Simulation summary

r²SCAN gives the Zn_i–N_O complex in wurtzite zinc oxide (charge state +1) an average partial charge from Bader analysis of 2 zinc atoms 2.9 Å away from the defect center of 1.23 e, a Q_Zn (Bader, single atom at r = 3.0 Å from the defect centre) of 1.25 e, a Q_O (Bader, single atom at r = 3.3 Å from the defect centre) of -1.29 e, a Q_O (Bader, single atom at r = 3.6 Å from the defect centre) of -1.30 e, an average partial charge from Bader analysis of 2 zinc atoms 3.7 Å away from the defect center of 1.27 e and a Q_Zn (Bader, single atom at r = 3.8 Å from the defect centre) of 1.26 e.

r²SCAN on r²SCAN+rVV10 geometries gives a surface Zn atom (bonded to 3 O, and to C of the adsorbate; 1.0 Å below the adsorbate-free surface's top heavy atom) beside intact adsorbed AlEt3 on clean surface of InGaZnO4 in the amorphous phase (adsorption density 0.86 nm⁻²) (remark: one small patch, and a learned potential made the glass; at best metastable, as a reacted form is lower) a Bader atomic charge q(Zn) in the electronic ground state of 1.18 e and a q_Bader(Zn) with the core hole (hole charge included) of 1.75 e.